First-principles data

Within LDA, N-doped Pca2₁ Hf0.5Zr0.5O2 with N substituting on 3.12% of the anion sublattice and compensating O vacancies on 1.56% of O sites ((111) film at 0% biaxial strain, one quasi-random Hf16Zr16O61N2 cell, single domain, axis 1 the long one and 3 along the polarization as counted from fluorite) (remark: not checked against measurements) is found to have an elastic constant C11 of 409 GPa, an elastic constant C22 of 400 GPa, an elastic constant C33 of 399 GPa, an elastic constant C23 of 140 GPa, an elastic constant C13 of 133 GPa and an elastic constant C12 of 167 GPa.
polar orthorhombic (Pca21) ZrO2 with Sr on 6.25% of the cation sites and Ta on 12.5% of the cation sites (stress-free, one quasi-random Zr26Ta4Sr2O64 cell, single domain, axis 1 the long one and 3 along the polarization as counted from fluorite) was studied in r2SCAN (remark: not checked against measurements), where its elastic constant C11 equals 270 GPa, its elastic constant C22 equals 356 GPa, its elastic constant C33 equals 366 GPa, its elastic constant C23 equals 123 GPa, its elastic constant C13 equals 83 GPa and its elastic constant C12 equals 105 GPa.
wurtzite GaN alloyed with Zn and Ge at 12.5% and 12.5% of the cation sites, respectively (stress-free, one quasi-random Ga36Zn6Ge6N48 cell, single domain) was studied in r²SCAN+rVV10 (remark: not checked against measurements), where its elastic constant C11 equals 347 GPa, its elastic constant C12 equals 133 GPa, its elastic constant C13 equals 97 GPa, its elastic constant C33 equals 382 GPa and its elastic constant C44 equals 91 GPa.
wurtzite GaN alloyed with Ca and Zr at 16.7% and 16.7% of the cation sites, respectively ((0001) film at -2% biaxial strain, one quasi-random Ga32Ca8Zr8N48 cell, single domain) was studied in r²SCAN+rVV10 (remark: not checked against measurements), where its elastic constant C11 equals 249 GPa, its elastic constant C12 equals 132 GPa, its elastic constant C13 equals 120 GPa, its elastic constant C33 equals 257 GPa and its elastic constant C44 equals 53 GPa.
Within PBEsol, polar orthorhombic (Pca21) ZrO2 with La on 9.38% of the cation sites and V on 9.38% of the cation sites (stress-free, one quasi-random Zr26La3V3O64 cell, single domain, axis 1 the long one and 3 along the polarization as counted from fluorite) (remark: not checked against measurements; the polar phase is strongly distorted) is found to have an elastic constant C11 of 198 GPa, an elastic constant C22 of 284 GPa, an elastic constant C33 of 319 GPa, an elastic constant C23 of 114 GPa, an elastic constant C13 of 77 GPa and an elastic constant C12 of 73 GPa.
Within r²SCAN+rVV10, wurtzite GaN alloyed with Be and Zr at 25% and 25% of the cation sites, respectively (stress-free, one quasi-random Ga24Be12Zr12N48 cell, single domain) (remark: not checked against measurements) is found to have an elastic constant C11 of 259 GPa, an elastic constant C12 of 133 GPa, an elastic constant C13 of 117 GPa, an elastic constant C33 of 261 GPa and an elastic constant C44 of 85 GPa.
Within PBEsol, Pca2₁ HfO2 with 6.25% La on cation sites and compensating vacancies on 1.56% of O sites, dopants filling adjacent cation planes perpendicular to the b axis in turn (stress-free, Hf30La2O63 cell, single domain, axis 1 the long one and 3 along the polarization as counted from fluorite) (remark: not checked against measurements) is found to have an elastic constant C11 of 347 GPa, an elastic constant C22 of 368 GPa, an elastic constant C33 of 362 GPa, an elastic constant C23 of 126 GPa, an elastic constant C13 of 104 GPa and an elastic constant C12 of 138 GPa.
Within r²SCAN+rVV10, polar orthorhombic (Pca21) ZrO2 with La on 6.25% of the cation sites, Sc on 6.25% of the cation sites and compensating vacancies on 3.12% of the O sites (stress-free, one quasi-random Zr28La2Sc2O62 cell, single domain, axis 1 the long one and 3 along the polarization as counted from fluorite) (remark: not checked against measurements; a more distorted form of the stress-free polar phase is lower) is found to have an elastic constant C11 of 333 GPa, an elastic constant C22 of 348 GPa, an elastic constant C33 of 355 GPa, an elastic constant C23 of 123 GPa, an elastic constant C13 of 112 GPa and an elastic constant C12 of 136 GPa.